monoclinic Sc3In2N5 (C2/m), neutral In on the Sc site (site 2 of 2), relative to the pure elements, supercell of 30 atoms by r²SCAN (remark: doubtful: it includes the strain energy of another functional's geometry) => formation energy 4.6 eV
trigonal Mg3H4O5 (P-3m1), neutral vacant Mg site (site 2 of 2), relative to the pure elements, supercell of 48 atoms by SevenNet-l3i5 (machine-learned potential) (remark: doubtful: it includes the strain energy of another functional's geometry) => formation energy 9.3 eV